crystal; space group; case; theory; remark; result
K1 Na1 O1; P4/nmm, tetragonal; free carriers (electrons); HSE06 + SOC; -; "Seebeck coefficient at 300 K (doping 1e+18 per cm³) -370 μV/K; Seebeck coefficient at 300 K (doping 1e+19 per cm³) -182 μV/K; Seebeck coefficient at 300 K (doping 1e+20 per cm³) -53 μV/K"
Al1 As1 O4; P3121, trigonal; free carriers (electrons); r²SCAN + SOC; -; "Seebeck coefficient at 300 K (doping 1e+18 per cm³) -404 μV/K; Seebeck coefficient at 300 K (doping 1e+19 per cm³) -213 μV/K; Seebeck coefficient at 300 K (doping 1e+20 per cm³) -69 μV/K"
In1 Se2; C2/m, monoclinic; holes; r²SCAN + SOC; The undoped crystal's own electrons and holes change the coefficient by 10 μV/K or more up to 10¹⁸ per cm³ at 600 K and up to 10¹⁹ at 900 K, and the second set's often at heavier doping and lower temperature too. Those values, of which some even have their sign reversed, hang on the gap, and on giving electrons and holes the same relaxation time. r2SCAN usually makes a gap too narrow. HSE06 gives these bands a gap of 0.87 eV; "Seebeck coefficient at 300 K (doping 1e+18 per cm³) 532 μV/K; Seebeck coefficient at 300 K (doping 1e+19 per cm³) 335 μV/K; Seebeck coefficient at 300 K (doping 1e+20 per cm³) 152 μV/K; Seebeck coefficient at 300 K (doping 1e+21 per cm³) 33 μV/K"
α-Na3AlH6; -; holes; r²SCAN + SOC; -; "Seebeck coefficient at 300 K (doping 1e+18 per cm³) 602 μV/K; Seebeck coefficient at 300 K (doping 1e+19 per cm³) 404 μV/K; Seebeck coefficient at 300 K (doping 1e+20 per cm³) 213 μV/K; Seebeck coefficient at 300 K (doping 1e+21 per cm³) 68 μV/K"
ordered Cd0.5Zn0.5O; Pmn21, orthorhombic; holes; r²SCAN + SOC; The undoped crystal's own electrons and holes change the coefficient by 10 μV/K or more up to 10¹⁹ per cm³ at 600 K and up to 10²⁰ at 900 K, and the second set's often at heavier doping and lower temperature too. Those values, of which some even have their sign reversed, hang on the gap, and on giving electrons and holes the same relaxation time. r2SCAN usually makes a gap too narrow. HSE06 gives these bands a gap of 1.47 eV; "Seebeck coefficient at 300 K (doping 1e+18 per cm³) 637 μV/K; Seebeck coefficient at 300 K (doping 1e+19 per cm³) 442 μV/K; Seebeck coefficient at 300 K (doping 1e+20 per cm³) 258 μV/K; Seebeck coefficient at 300 K (doping 1e+21 per cm³) 108 μV/K"
Ca2 N1 Sb1 Zn1; P4/mmm, tetragonal; free carriers (electrons); HSE06 + SOC; -; "Seebeck coefficient at 300 K (doping 1e+18 per cm³) 15 μV/K; Seebeck coefficient at 300 K (doping 1e+19 per cm³) 15 μV/K; Seebeck coefficient at 300 K (doping 1e+20 per cm³) 15 μV/K; Seebeck coefficient at 300 K (doping 1e+21 per cm³) -22 μV/K"
La2HfN2Se2; I4/mmm; holes; r²SCAN + SOC; The undoped crystal's own electrons and holes change the coefficient by 10 μV/K or more up to 10¹⁸ per cm³ at 900 K, and the second set's often at heavier doping and lower temperature too. Those values hang on the gap, and on giving electrons and holes the same relaxation time. r2SCAN usually makes a gap too narrow. HSE06 gives these bands a gap of 1.59 eV; "Seebeck coefficient at 300 K (doping 1e+18 per cm³) 394 μV/K; Seebeck coefficient at 300 K (doping 1e+19 per cm³) 207 μV/K; Seebeck coefficient at 300 K (doping 1e+20 per cm³) 79 μV/K; Seebeck coefficient at 300 K (doping 1e+21 per cm³) 27 μV/K"
Ba3 O6 W1; C2/m, monoclinic; holes; r²SCAN + SOC; -; "Seebeck coefficient at 300 K (doping 1e+18 per cm³) 584 μV/K; Seebeck coefficient at 300 K (doping 1e+19 per cm³) 387 μV/K; Seebeck coefficient at 300 K (doping 1e+20 per cm³) 199 μV/K; Seebeck coefficient at 300 K (doping 1e+21 per cm³) 78 μV/K"
rock-salt TiC; Fm-3m, cubic; free carriers (electrons); r²SCAN + SOC; The undoped crystal's own electrons and holes change the coefficient by 10 μV/K or more up to 10²¹ per cm³ at 300 K, up to 10²¹ at 600 K and up to 10²¹ at 900 K, and the second set's often at heavier doping and lower temperature too. Those values hang on the overlap, and on giving electrons and holes the same relaxation time. r2SCAN can close a real gap. HSE06 gives these bands no gap; "Seebeck coefficient at 300 K (doping 1e+18 per cm³) -5 μV/K; Seebeck coefficient at 300 K (doping 1e+19 per cm³) -5 μV/K; Seebeck coefficient at 300 K (doping 1e+20 per cm³) -5 μV/K; Seebeck coefficient at 300 K (doping 1e+21 per cm³) -6 μV/K"
Sb1 Se1; Imm2, orthorhombic; holes; HSE06 + SOC; -; "Seebeck coefficient at 300 K (doping 1e+18 per cm³) 99 μV/K; Seebeck coefficient at 300 K (doping 1e+19 per cm³) 187 μV/K; Seebeck coefficient at 300 K (doping 1e+20 per cm³) 73 μV/K; Seebeck coefficient at 300 K (doping 1e+21 per cm³) 36 μV/K"
Ag2HgGeTe4; I-4; holes; r²SCAN + SOC; The undoped crystal's own electrons and holes change the coefficient by 10 μV/K or more up to 10¹⁹ per cm³ at 300 K, up to 10¹⁹ at 600 K and up to 10²⁰ at 900 K, and the second set's often at heavier doping and lower temperature too. Those values, of which some even have their sign reversed, hang on the gap, and on giving electrons and holes the same relaxation time. r2SCAN usually makes a gap too narrow. HSE06 gives these bands a gap of 0.33 eV; "Seebeck coefficient at 300 K (doping 1e+18 per cm³) -18 μV/K; Seebeck coefficient at 300 K (doping 1e+19 per cm³) 195 μV/K; Seebeck coefficient at 300 K (doping 1e+20 per cm³) 97 μV/K; Seebeck coefficient at 300 K (doping 1e+21 per cm³) 32 μV/K"
Ge1 Sb2 Se4; R3m, rhombohedral; holes; r²SCAN + SOC; The undoped crystal's own electrons and holes change the coefficient by 10 μV/K or more up to 10¹⁹ per cm³ at 300 K, up to 10²⁰ at 600 K and up to 10²⁰ at 900 K, and the second set's often at heavier doping and lower temperature too. Those values, of which some even have their sign reversed, hang on the gap, and on giving electrons and holes the same relaxation time. r2SCAN usually makes a gap too narrow. HSE06 gives these bands a gap of 0.08 eV; "Seebeck coefficient at 300 K (doping 1e+18 per cm³) 61 μV/K; Seebeck coefficient at 300 K (doping 1e+19 per cm³) 157 μV/K; Seebeck coefficient at 300 K (doping 1e+20 per cm³) 75 μV/K; Seebeck coefficient at 300 K (doping 1e+21 per cm³) 26 μV/K"
As1 Ba3 N1; C2/m, monoclinic; free carriers (electrons); r²SCAN + SOC; -; "Seebeck coefficient at 300 K (doping 1e+18 per cm³) -441 μV/K; Seebeck coefficient at 300 K (doping 1e+19 per cm³) -254 μV/K; Seebeck coefficient at 300 K (doping 1e+20 per cm³) -120 μV/K; Seebeck coefficient at 300 K (doping 1e+21 per cm³) -44 μV/K"
Cu2MgSiTeSe3; Cm; electrons; r²SCAN + SOC; -; "Seebeck coefficient at 300 K (doping 1e+18 per cm³) -268 μV/K; Seebeck coefficient at 300 K (doping 1e+19 per cm³) -105 μV/K; Seebeck coefficient at 300 K (doping 1e+20 per cm³) -51 μV/K"
TlPt2Se3; P-3m1; electrons; r²SCAN + SOC; The undoped crystal's own electrons and holes change the coefficient by 10 μV/K or more up to 10¹⁸ per cm³ at 600 K and up to 10¹⁹ at 900 K, and the second set's often at heavier doping and lower temperature too. Those values hang on the gap, and on giving electrons and holes the same relaxation time. r2SCAN usually makes a gap too narrow. HSE06 gives these bands a gap of 0.92 eV; "Seebeck coefficient at 300 K (doping 1e+18 per cm³) -562 μV/K; Seebeck coefficient at 300 K (doping 1e+19 per cm³) -367 μV/K; Seebeck coefficient at 300 K (doping 1e+20 per cm³) -187 μV/K; Seebeck coefficient at 300 K (doping 1e+21 per cm³) -60 μV/K"
alpha-NaVO3; C2/c, monoclinic; free carriers (electrons); HSE06 + SOC; The electrons are so heavy that they may hop rather than move in bands, which the calculation assumes; "Seebeck coefficient at 300 K (doping 1e+18 per cm³) -854 μV/K; Seebeck coefficient at 300 K (doping 1e+19 per cm³) -656 μV/K; Seebeck coefficient at 300 K (doping 1e+20 per cm³) -458 μV/K; Seebeck coefficient at 300 K (doping 1e+21 per cm³) -260 μV/K"